Simulation summary

We ran hybrid DFT (HSE06) on interstitial Fe next to interstitial H in diamond cubic Si [Fd-3m] (charge +1, spin 1, about Cs symmetry, nucleus: Si with 1 H at 1.64 Å, 4 Si at 2.36 to 2.55 Å and 1 Fe at 2.44 Å, 2.44 Å from the atom with the most spin) and found that its net spin on the atom (in its Voronoi cell) is -0.062 electrons, its net s spin on the atom (in its PAW sphere) is -0.006 electrons, its net p spin on the atom (in its PAW sphere) is -0.007 electrons and its net d spin on the atom (in its PAW sphere) is -0.013 electrons.